DFT results

When Fr2HgLi2Se4Zn (space group C222) is calculated with r²SCAN, the calculated Eg is 1.55 eV.